{"formula": "zincblende SiGe", "case": "P-for-Ge substitution paired with a vacant Si site, an ordered alloy, charge -2, spin 1/2, about Cs symmetry, nucleus: Ge with 4 Si at 2.41 to 2.44 Å, 4.19 Å from the atom with the most spin, mean of 2 alike", "xc": "hybrid DFT (HSE06)", "remark": "rough, as it's sensitive to the k-mesh; the isotropic part lacks core polarization", "isotropic ⁷³Ge hyperfine constant [MHz]": -11.8, "⁷³Ge dipolar hyperfine constant T (A∥ = a_iso + 2T) [MHz]": -1.76}
{"formula": "argutite (germanium oxide)", "case": "N-for-O substitution, charge +2, spin 1/2, about C1 symmetry, nucleus: Ge with 5 O at 1.76 to 2.18 Å and 1 N at 1.86 Å, 1.86 Å from the atom with the most spin", "xc": "hybrid DFT (HSE06)", "remark": "this charge is never the stable one; the isotropic part lacks core polarization", "isotropic ⁷³Ge hyperfine constant [MHz]": 15.2, "⁷³Ge dipolar hyperfine constant T (A∥ = a_iso + 2T) [MHz]": 0.15}
{"formula": "diamond-cubic Ge", "sg": "Fd-3m", "case": "interstitial Ge, at the measured lattice, charge +1, spin 1/2, about Cs symmetry, nucleus: Ge with 4 Ge at 2.43 to 2.50 Å, 3.63 Å from the atom with the most spin", "xc": "hybrid DFT (HSE06)", "remark": "this charge is never the stable one; the isotropic part lacks core polarization", "isotropic ⁷³Ge hyperfine constant [MHz]": -23.9, "⁷³Ge dipolar hyperfine constant T (A∥ = a_iso + 2T) [MHz]": -3.56}
{"formula": "diamond cubic Si", "sg": "Fd-3m", "case": "Ge on Si's site next to interstitial Fe, charge +1, spin 3/2, about Cs symmetry, nucleus: Ge with 4 Si at 2.39 to 2.43 Å and 1 Fe at 2.83 Å, part of the defect, 2.83 Å from the atom with the most spin", "xc": "DD-PBE0 on HSE06 geometries", "remark": "the isotropic part lacks core polarization", "isotropic ⁷³Ge hyperfine constant [MHz]": -2.74, "⁷³Ge dipolar hyperfine constant T (A∥ = a_iso + 2T) [MHz]": 0.26}
{"formula": "bixbyite In2O3", "sg": "Ia-3", "case": "Ge on In's site next to interstitial F, charge +1, spin 1/2, on the In site with 6 O at a mean 2.18 Å, about C1 symmetry, nucleus: Ge with 6 O at 1.86 to 2.00 Å, part of the defect, 1.89 Å from the atom with the most spin", "xc": "hybrid DFT (HSE06)", "remark": "a lower, rearranged state exists; the isotropic part lacks core polarization", "isotropic ⁷³Ge hyperfine constant [MHz]": 15.1, "⁷³Ge dipolar hyperfine constant T (A∥ = a_iso + 2T) [MHz]": 0.41}